{"formula": "triclinic Au₅In₆Sb₄", "sg": "P1", "case": "neutral V_Au (site 5 of 5), 30-atom cell, μ_i = μ_i(pure element)", "xc": "r²SCAN+D4", "formation enthalpy [eV]": 0.98}